TaPt6Cu (P4/mmm) / r2SCAN meta-GGA / tantalum electric field gradient (V_zz): -2.88 ×10²¹ V/m² / electric field gradient asymmetry η at the tantalum nucleus: 0.00 / absolute value of eQV_zz/h at the tantalum nucleus: 221 MHz / highest nuclear quadrupole resonance frequency of tantalum: 47.3 MHz / copper electric field gradient (V_zz): 1.80 ×10²¹ V/m² / electric field gradient asymmetry η at the copper nucleus: 0.00
Cu3Sc3Zn8 (Immm, #71) / r2SCAN meta-GGA / ε_2 at 0.5 eV excluding the intraband (Drude) term: 87 / ε_2 at 0.75 eV excluding the intraband (Drude) term: 56 / ε_2 at 1 eV excluding the intraband (Drude) term: 47 / ε_2 at 1.25 eV excluding the intraband (Drude) term: 37 / ε_2 at 1.5 eV excluding the intraband (Drude) term: 24 / ε_2 at 2 eV excluding the intraband (Drude) term: 14
CdCu2GeSe2Te2 (Fmm2, #42) / r2SCAN+rVV10 / elastic shear modulus: 22.9 GPa / modulus of elasticity: 60.9 GPa / lateral contraction ratio ν: 0.33 / density ρ: 5.93 g/cm^3 / hydrostatic bulk modulus: 59.5 GPa / elastic anisotropy index Aᵁ: 0.89
InLaPtRh (P-3m1, #164) / r2SCAN meta-GGA / mean Bader atomic volume of lanthanum: 20.9 Å^3 / mean Bader atomic volume of rhodium: 21.2 Å^3 / mean Bader atomic volume of platinum: 24.3 Å^3 / mean Bader atomic volume of indium: 19.5 Å^3
AsCu7 (Fm-3m, #225) / r2SCAN meta-GGA / ε_2 at 3 eV excluding the intraband (Drude) term: 7.5 / ε_2 at 5 eV excluding the intraband (Drude) term: 6.2
AuGaInLa (F-43m, #216) / r2SCAN meta-GGA / C_abs/V of a small sphere in water (400–700 nm): 20 μm²/μm³ / C_abs/V of a small sphere in water (700–1350 nm): 3.2 μm²/μm³
Fe5Ir6Ni (Cmmm, #65) / r2SCAN meta-GGA / net magnetic moment μ: 0.00 μB/atom
Ge2YZn2 (Cmcm, #63) / r2SCAN meta-GGA / ε_2 at 3 eV excluding the intraband (Drude) term: 18 / ε_2 at 5 eV excluding the intraband (Drude) term: 7.6
C20H20N4O18Tb2 (P-1, #2) / r2SCAN+rVV10 / volume: 9.2 Å^3/atom
V6WAl2 (P-31m) / r2SCAN meta-GGA / formation energy from the elements: -0.13 eV/atom
Al2NbPt8 (C2/m, #12) / r2SCAN meta-GGA / absolute value of eQV_zz/h at the aluminum nucleus: 4.00 MHz / highest nuclear quadrupole resonance frequency of aluminum: 1.06 MHz
Sn3Zr2 (C2/m, #12) / r2SCAN meta-GGA / CIE L*: 80 / CIELAB a*: 1 / colour coordinate b*: 0.00 / CIELAB chroma: 1